First-principles data

Q: What does DFT (r2SCAN) give for Be1 Ge1 Mg1 P4 Pb1 in I4̄, No. 82?
A: The elastic stiffness c33 is 103.9 GPa, the elastic stiffness c44 is 53.47 GPa, the E_mix (ref. MgBePb₂P₄ and MgBeGe₂P₄, both I4̄) is -12.50 meV/atom, the isotropic Poisson ratio (VRH) is 0.259, the polycrystalline longitudinal sound velocity is 5.431 km/s and the shear sound speed (polycrystalline) is 3.098 km/s.